Simulation summary

Formula, Symmetry, Theory, Mass density [g/cm³], Decomposition energy ΔEd (compound minus competing phases) [meV atom⁻¹], Cohesive energy (E_coh) [eV atom⁻¹]
RbNaSe, "Pnma, orthorhombic", DFT (PBE), 3.34, 14, 2.58